DFT results

r2SCAN meta-GGA run on TlSbO3 (space group P213) finished: formation energy from the elements = -1.33 eV per atom
r2SCAN meta-GGA run on thallous tungstate (Tl2WO4) (space group C2) finished: magnetic moment per atom = 0.00 μB per atom
r2SCAN+U+rVV10 run on Cu3B2O6 (space group Cmmm) finished: formation energy from the elements = -1.63 eV per atom
r2SCAN+rVV10 run on NiAs-type palladium monoantimonide, (20-21) face finished: workfunction = 4.68 eV
r2SCAN meta-GGA run on Ca3AuSi4 (space group P-6) finished: bulk modulus K = 57 GPa
r2SCAN meta-GGA run on Co2Ir5Zn (space group P-6m2), (10-10) face, slab: large finished: nitrogen adsorption energy calculated with the r²SCAN functional = -0.44 eV, oxygen adsorption energy calculated with the r²SCAN functional = 0.10 eV, r2SCAN adsorption energy of N relative to that of O = -0.54 eV
the study of doping limits (r2SCAN+rVV10, against HSE06's band edges) run on W3SeS5 (space group C2/m) finished: CBM energy minus n-type Fermi-level pinning energy = -1.09 eV
HSE06 hybrid DFT run on Mg3GeS4 (space group Pmmn) finished: calculated E_g (direct) = 1.99 eV, calculated band gap including spin-orbit coupling = 1.97 eV, theoretical density = 2.59 g/cm^3, ΔE vs. competing phases = 145 meV atom⁻¹
HSE06 hybrid DFT run on CaDy2Se4 (space group P2/m) (remark: without spin-orbit coupling) finished: N_v*K* for holes (HSE06) = 1.3, smallest principal hole effective mass (HSE06) = 0.60 m0, largest eigenvalue of the HSE06 hole effective mass tensor = 1.10 m0, HSE06 minimum direct VB1–VB2 splitting near the VBM = 0.03 eV, assured p-type complexity factor at the HSE06 level = 1.3, assured hole density-of-states effective mass (HSE06) = 1.00 m0
r2SCAN meta-GGA run on Mg3WO6 (space group R-3) finished: cell volume per atom = 10.9 Å³ per atom
r2SCAN+rVV10 run on Ca8MgCd3As4Te6 (space group Pm) finished: magnetic moment per atom = 0.00 μB per atom
HSE06 hybrid DFT run on TlGaO3 (space group Pna21) finished: calculated E_g = 1.64 eV
r2SCAN meta-GGA run on W2Be3Si (space group P4332) finished: bulk modulus K = 238 GPa
r2SCAN meta-GGA run on LaCuMo2O8 (space group C2) finished: formation energy from the elements = -2.30 eV per atom
r2SCAN meta-GGA run on CaLaAlHfO6 (space group Pc) finished: magnetic moment per atom = 0.00 μB per atom
r2SCAN+rVV10 run on Mg3TeSe2 (space group Immm) finished: bulk modulus K = 61 GPa
r2SCAN meta-GGA run on Pd4Pt4Bi (space group I4/mmm), (211) face finished: E_surf = 1.52 J m⁻²
r2SCAN+rVV10 run on Sr2PtZn (space group P63/mmc) finished: area-averaged γ of the equilibrium crystal shape (ECS) = 0.60 J m⁻², largest {hkl} Wulff area fraction = 32 %, equilibrium morphology flatness = 2.04, degree of elongation of the equilibrium particle shape = 1, equilibrium morphology sphericity = 0.87, energy of formation of a 5 nm nanocrystal = -0.444 eV per atom
r2SCAN meta-GGA run on WIr8Pb (space group I4/mmm) finished: formation energy from the elements = -0.08 eV per atom
r2SCAN meta-GGA run on LaRuPtSi2 (space group P4/nmm) finished: average energy of a set of vacancies = 1.68 eV
r2SCAN meta-GGA run on Dy5Os2O12 (space group C2/m), neutral O vacancy defect (VO), oxygen chemical potential at its upper limit finished: formation energy = 3.46 eV
r2SCAN meta-GGA run on Gd16Si8O37 (space group P1) finished: cell volume per atom = 13.5 Å³ per atom
r2SCAN meta-GGA run on SrLaN3 (space group Cmcm) finished: cell volume per atom = 17.2 Å³ per atom
RPA, on RPBE's structures run on Ti2TcNi2Ga (space group P-3m1), (11-20) face, sites: 2 finished: adsorption energy of CO in the random phase approximation = -1.61 eV